First-principles data

amorphous InGaO_x (In/Ga = 1/2), 48 Ga atoms, defect-free quenched configuration #3 by r2SCAN (remark: not checked against measurements; a learned potential made the glass) -> average initial-state chemical shift in Ga 1s binding energy for the 26 sites that are 4-fold coordinated by oxygen, referenced to the mean over all gallium sites 0.08 eV, average initial-state chemical shift in Ga 1s binding energy for the 18 sites that are 5-fold coordinated by oxygen, referenced to the mean over all gallium sites -0.12 eV, average initial-state chemical shift in Ga 1s binding energy for the 4 sites that are 6-fold coordinated by oxygen, referenced to the mean over all gallium sites 0.05 eV
In-Ga-Zn oxide (amorphous, 1:4:1 metal atomic ratio), 48 Ga atoms, defect-free quenched configuration #4 by r2SCAN (remark: not checked against measurements; a learned potential made the glass) -> average initial-state chemical shift in Ga 1s binding energy for the 27 sites that are 4-fold coordinated by oxygen, referenced to the mean over all gallium sites 0.08 eV, average initial-state chemical shift in Ga 1s binding energy for the 19 sites that are 5-fold coordinated by oxygen, referenced to the mean over all gallium sites -0.11 eV